{"formula": "tetragonal Ba2Ni2O5", "sg": "I41/amd, #141", "xc": "r²SCAN", "largest local moment [μ_B]": 0.53, "saturation magnetisation μ_0M_s [T]": 0.00, "energy by which FM order is favored over the best competing order [meV per magnetic atom]": -46}
{"formula": "monoclinic PrZn3WN5", "sg": "P21, #4", "xc": "r²SCAN", "mass density [g cm⁻³]": 7.22}
{"formula": "tetragonal FeAl2B2", "sg": "P4/mbm, #127", "xc": "r²SCAN", "E_form [eV per atom]": -0.14}
{"formula": "triclinic GeSb2Se7", "sg": "P-1, #2", "xc": "r2SCAN+rVV10", "mass density [g cm⁻³]": 4.85, "energy relative to competing phases [meV atom⁻¹]": 86, "cohesive energy per atom [eV per atom]": 3.01}